We ran r2SCAN+U on V₂SrO₄ (I4₁/amd) (remark: not an altermagnet) and found that its spin polarisation of a current along its best direction is 0.00 %, its largest altermagnetic splitting is 0.00 eV and its mean altermagnetic splitting is 0.000 eV. We ran r2SCAN on NiV₂SbPo (P-6m2) (remark: not an altermagnet, but too close in energy to one to be ranked) and found that its spin polarisation of a current along its best direction is 0.00 %, its largest altermagnetic splitting is 0.00 eV and its mean altermagnetic splitting is 0.000 eV.